First-principles data

Si(001)–HfO2 interface, Si atom (bonded to 1 H at 1.49 Å, 1 O at 1.64 Å and 2 Si at 2.32 to 2.33 Å; 0.6 Å into the Si from the interface) in a stack by r²SCAN ΔSCF on HSE06 geometries (remark: atoms' shifts narrowly missed their lab check; one small model of the interface; the frozen core made Si's shifts 12% too large in test molecules) → ΔEB(Si 2p) referenced to the average line position inside the silicon 0.91 eV
Si0.5Ge0.5(100)-(2×1), one H per dimer atom, with 2.4 HCl nm⁻² adsorbed, removal of one surface atom as GeH2(g), 1.23 nm² supercell by HSE06//r²SCAN+rVV10 (remark: not checked against measurements; a rebuilt layer, which a real surface needn't reach; an upper bound; one random arrangement of the alloy) → energy cost of removal at the easiest site found, with any ligands abstracted from the surface 2.63 eV
Ni5Al3 (space group Cmmm), V(Ni) defect, with b the longer of the a and b axes by RPBE + transition-state theory with r²SCAN vibrations (remark: the same calculation in r2SCAN missed its lab check on diffusion in compounds) → log₁₀ of the defect's own diffusivity parallel to c (cm²/s, not multiplied by defect concentration) at 300 °C -16.1
gas-phase reaction V(NHtBu)4 → V(NH2)(NHtBu)3 + Me2C=CH2 by ωB97M(2)//PBE0-D3(BJ) (remark: not checked against measurements) → ΔH‡_298K for a single step 289.2 kJ mol⁻¹
CF/fluorinated α-Al2O3(0001) (15.3 bridging F nm⁻²), non-dissociative adsorption, θ = 0.73 nm⁻² by ωB97M-V//r²SCAN+rVV10 (remark: not checked against measurements; at best metastable, as a reacted form is lower in r2SCAN+rVV10) → electronic adsorption energy ΔE_ads, exothermic negative -0.10 eV
β-Ga2O3 (space group C2/m), Mo(Ga) defect, charge +3, on the Ga site with 4 O at 1.84 to 1.87 Å, atom: O with 1 Mo at 1.76 Å and 1 Ga at 2.19 Å, 1.8 Å from the defect by PBEsol ΔSCF on r²SCAN geometries (remark: such values missed their lab check) → O 1s binding energy shift with respect to the corresponding site in the pristine bulk 1.95 eV, O 1s binding energy minus its site-averaged value in the defect-free lattice 2.06 eV
gas-phase dissociative electron attachment e⁻ + SnMe3(SiH3) → SnMe3⁻ + SiH3 by r²SCAN-D4//ωB97X-D3(BJ) (remark: not checked against measurements) → minimum energy thermochemically required for the reaction at 0 K 1.15 eV
SiH adsorbed on Si-terminated tetragonal WSi2(112), supercell area of 1.24 nm² by rev-vdW-DF2 (remark: not checked against measurements) → E_f per adsorbate at 0.8 nm⁻² (average, referenced to SiH4(g) and H2(g)) -0.31 eV, E_f per adsorbate at 9.6 nm⁻² (average, referenced to SiH4(g) and H2(g)) -0.32 eV
wurtzite GaN (space group P63mc), Sb(N) defect, most favourable atomic arrangement for each defect charge by HSE06 (remark: not checked against measurements) → P_min (q = 0), lowest principal value of the elastic dipole tensor Pij (P > 0 for expansion) 29.7 eV, intermediate eigenvalue of the elastic dipole tensor in charge state 0 (positive for lattice expansion) 29.7 eV, P1 in the 0 charge state (elastic dipole principal values ordered P1 ≥ P2 ≥ P3, positive for dilatation of the crystal) 30.8 eV
β-Si3N4, Mg(Si)-V(N), charge -2, spin 1/2, on the N site with 3 Si at a mean 1.73 Å, about Cs symmetry, nucleus: Si with 3 N at 1.78 Å, with the most spin by HSE06 → net spin within the atom's Voronoi cell 0.297 electrons, s-orbital spin population in the atom's PAW sphere 0.089 electrons, atomic p spin population ρp (PAW sphere) 0.093 electrons, Nd↑ − Nd↓ in the atom's PAW sphere 0.004 electrons
perovskite SrZrO3 with 4 Ba for Sr in 8 formula units, one quasi-random cell, stress-free, space group Pmm2, pseudocubic axes a ≤ b ≤ c by PBEsol (remark: not checked against measurements) → cell parameter a 4.125 Å, lattice parameter b 4.130 Å, cell parameter along the c axis 4.153 Å, V/f.u. 70.77 Å^3, mean octahedron–anion–octahedron bond angle 162.2 deg
Hf(NEt2)4 adsorbed on Si(100)-(2×1), with one OH and one H on each dimer, and every OH on the same side of the row, non-dissociative adsorption, θ = 0.42 nm⁻² by r²SCAN+rVV10 (remark: at best metastable, as a reacted form is lower in r2SCAN+rVV10) → surface deformation energy 0.20 eV, adsorbate contribution to the deformation energy 0.14 eV, ΔE_int of the deformed adsorbate and slab -1.40 eV, nonlocal dispersion contribution to the adsorption energy -0.73 eV
the reaction SiClCH3* → CH3* + SiCl* on Si-terminated PtSi(011) (axes b < a < c) by harmonic transition-state theory on RPBE//rev-vdW-DF2 → log10 kf(200 °C) in s⁻¹ 1.8, log10 kf(300 °C) in s⁻¹ 3.7, log10 kf(400 °C) in s⁻¹ 5.0, log10 of the backward rate constant in site⁻¹ s⁻¹ at 300 °C and unit coverages -1.2
clean tungsten (110) surface, reaction MoOF4 → MoF4* + O* at a full inhibitor layer of (dimethylamino)trimethylsilane (bound by SiMe3(NMe2) → SiC5H14N* + ½ H2; 2.0 per nm²), less one molecule per cell,, surface cell area 1.48 nm² by r²SCAN+rVV10 (remark: not checked against measurements) → reaction energy with the products still adsorbed, referenced to the separated reactants -5.49 eV
an adlayer of CN on Si-terminated Mo5Si3(110), 1.01 nm² cell by r²SCAN+rVV10//rev-vdW-DF2 (remark: not checked against measurements) → mean energy of formation per adspecies at a surface density of 1.0 nm⁻², relative to CH4(g), NH3(g) and H2(g) 2.22 eV, mean energy of formation per adspecies at a surface density of 3.0 nm⁻², relative to CH4(g), NH3(g) and H2(g) 2.31 eV, mean energy of formation per adspecies at a surface density of 5.0 nm⁻², relative to CH4(g), NH3(g) and H2(g) 2.66 eV, mean energy of formation per adspecies at a surface density of 6.0 nm⁻², relative to CH4(g), NH3(g) and H2(g) 2.78 eV, mean energy of formation per adspecies at a surface density of 7.0 nm⁻², relative to CH4(g), NH3(g) and H2(g) 2.87 eV
cubic Y2O3 (space group Ia-3), Pt(Y) defect, substitutional on Wyckoff letter d (multiplicity 24), surrounded by 6 oxygen atoms averaging 2.28 Å away by r²SCAN with HSE06 band edges (remark: a charge may not be stable; such peaks were too low in GaN) → Eem (radiative e⁻ capture, initial charge 0) 1.66 eV
clean TiN(100) surface, ordered monolayer of the alkyne C6H10 (R-C≡CH → RCC* + ½ H2, R = butyl) by BEEF-vdW on rev-vdW-DF2 geometries (remark: this kind of calculation missed its lab check) → surface density that minimises the energy per adsorbed molecule (3.2, 3.74 and 4.48 compared) 3.20 molecules/nm²
Σ3 (111)[1-10] symmetric tilt grain boundary of CsCl-structured RuAl with substitutional Mn on Al sites, solute coverage 1.62 atoms/nm² by PBEsol (remark: the solute's site lies off the boundary plane) → μ(Mn solute) 2.68 Bohr magnetons
the gas-phase reaction TaI5 + NH3 → TaI4(NH2) + HI by transition-state theory on r²SCAN-D4//ωB97M-V (remark: not checked against measurements; the barrier from the reactants' complex may be much higher) → common logarithm of the pseudo-unimolecular rate constant in s⁻¹ at 200 °C with the co-reactant at 100 Pa -0.2, common logarithm of the pseudo-unimolecular rate constant in s⁻¹ at 300 °C with the co-reactant at 100 Pa 0.3, common logarithm of the pseudo-unimolecular rate constant in s⁻¹ at 400 °C with the co-reactant at 100 Pa 0.6
am-InGaZnO4, O atom (bonded to 1 In and 3 Ga; 2.62 Å from the defect) at an O vacancy holding two H (charge +2; as one H on metal and a hydroxyl; the missing O was bonded to 2 In, 1 Ga and 1 Zn; nearest metals In at 2.0 Å, Zn at 2.1 Å, Ga at 2.3 Å, In at 2.8 Å and Zn at 3.2 Å) by r2SCAN (remark: not checked against measurements; a learned potential made the glass; without the cell's charged background, about 0.2 eV higher per unit of positive charge; with the core hole its sign may differ) → O 1s BE shift (initial state only) vs. mean O BE of the defect-free film 0.32 eV, initial-state chemical shift of the O 1s XPS binding energy from the same atom's defect-free value 0.12 eV
balanced reaction MoBr4(g) + 2 CH3CH(CH3)OH(g) ⟶ Mo(s) + 4 HBr(g) + 2 CH3C(CH3)O(g) by optB88-vdW//rev-vdW-DF2 (remark: this method missed its lab check, putting depositions too far uphill) → reaction energy without zero-point or thermal corrections 2.55 eV, reaction free energy at 200 °C with each gas at 1 bar 0.02 eV, reaction free energy at 300 °C with each gas at 1 bar -0.40 eV, reaction free energy at 400 °C with each gas at 1 bar -0.82 eV
TiO2 crystallized in the anatase phase, pseudomorphic (001) film on SrRuO3, P41212 symmetry by DD-PBE0 on r²SCAN+rVV10 geometries (remark: not checked against measurements) → theoretical band-gap energy 3.53 eV
gas-phase reaction SbH2(OSiMe3) → SbH + SiMe3(OH) by transition-state theory on PBE0-D3(BJ) (remark: not checked against measurements; the products need a change of spin) → log10 of the high-pressure-limit rate constant in s⁻¹ at 200 °C -8.7, log10 of the high-pressure-limit rate constant in s⁻¹ at 300 °C -4.9, log10 of the high-pressure-limit rate constant in s⁻¹ at 400 °C -2.1
aqueous conversion of [Co(C3H6NO3)(H2O)4]⁺ (octahedral, quartet, ligand bound by 1 amine N and 1 carboxyl O, protonated at alcohol O) to [Co(C3H6NO3)(H2O)3]⁺ (octahedral, quartet, ligand bound by 1 alcohol OH, 1 amine N and 1 carboxyl O, protonated at coordinated alcohol O), balanced by liquid water; ligand, in any protonation state: L-serinate by PBE0-D3(BJ)/SMD//B3LYP-D4 with no outer waters (remark: not checked against measurements) → standard Gibbs free energy change at 25 °C -0.3 kJ mol⁻¹
gas-phase ligand-exchange reaction IrF6 + SiCl4 → IrClF5 + SiCl3F by transition-state theory with Eckart tunneling on PW6B95-D3(BJ)//ωB97X-D3(BJ) (remark: not checked against measurements; strong spin-orbit coupling is left out) → log10(k∞/cm³ molecule⁻¹ s⁻¹) at 100 °C -25.8, log10(k∞/cm³ molecule⁻¹ s⁻¹) at 200 °C -23.1, log10(k∞/cm³ molecule⁻¹ s⁻¹) at 300 °C -21.4, log10(k∞/cm³ molecule⁻¹ s⁻¹) at 400 °C -20.1
ZrO2 (space group P42/nmc), interstitial Mn by DD-RSH-CAM (remark: this charge state isn't settled) → dNN(Mn–O) at q = +7 1.80 Å, dNN(Mn–O) at q = +6 1.81 Å, dNN(Mn–O) at q = +4 1.83 Å, dNN(Mn–O) at q = +3 1.84 Å, dNN(Mn–O) at q = +2 2.08 Å, dNN(Mn–O) at q = +1 2.14 Å
reaction Mo(N(CH3)2)2(NH2)* → Mo(HN(CH3)2)(N(CH3)2)(NH)* on Mo/N-terminated β-Mo2N(001) by harmonic transition-state theory on rev-vdW-DF2 (remark: this method missed its lab check on barriers) → log10 kf(200 °C) in s⁻¹ 2.1, log10 kf(300 °C) in s⁻¹ 4.0, log10 kf(400 °C) in s⁻¹ 5.3, decadic logarithm of the backward rate coefficient in s⁻¹ at 300 °C 6.2
gas-phase ligand-exchange reaction MoO2Br2 + Al(C2H5)3 → MoO2(C2H5)Br + Al(C2H5)2Br by transition-state theory with Eckart tunneling on PW6B95-D3(BJ)//ωB97X-D3(BJ) (remark: not checked against measurements; overstated, as the saddle lies below the reactants) → log10(k∞/cm³ molecule⁻¹ s⁻¹) at 100 °C -10.1, log10(k∞/cm³ molecule⁻¹ s⁻¹) at 200 °C -11.3, log10(k∞/cm³ molecule⁻¹ s⁻¹) at 300 °C -12.2, log10(k∞/cm³ molecule⁻¹ s⁻¹) at 400 °C -12.8
O vacancy close to the SiO2/GaN interface for the two polar orientations of GaN, 0.7 Å into the amorphous SiO2 from interface 1, the Ga face, (0001), of GaN against SiO2, total charge 0, reaction: the O vacancy + H2 → 2 H on its cations by HISS (remark: one path at one site in one model; not checked against measurements) → barrier for the forward reaction 0.47 eV, energy of the transition state relative to the final state 1.94 eV, EFS − EIS -1.47 eV
ordered Hf0.5Zr0.5O2 (space group P-1), Cr(Zr) defect, alloy with an ordered atomic arrangement by r2SCAN → number of unpaired electrons per defect of charge +2 0.0, number of unpaired electrons per defect of charge +1 1, number of unpaired electrons per defect of charge 0 2, number of unpaired electrons per defect of charge -1 3, number of unpaired electrons per defect of charge -2 4, m_loc(Cr), q = +1, PAW-sphere projection 1.13 Bohr magnetons
m-HfO2(-111), clean surface, etch step *HfCl + HCl(g) → *HfCl-Cl + H (on 1 O) (HCl splitting its H-Cl bond; once the site has reacted with 1 HCl), 1.31 nm² supercell by rev-vdW-DF2//r²SCAN+rVV10 (remark: not checked against measurements; a higher saddle may lie on the way; a lower path may exist; the saddle covers only a later part of the step) → activation energy from the initial state 0.44 eV, relative energy of the transition state, with the separated reactants as zero -0.53 eV
Zn and Zr co-doped wurtzite AlN (8.33% and 8.33% of cation sites, respectively), stress-free, Al40Zn4Zr4N48 SQS supercell, one configuration by PBEsol (remark: the same calculation in r2SCAN+rVV10 missed its lab check) → ion-clamped dielectric constant perpendicular to c 5.12, ε∞,∥ 5.46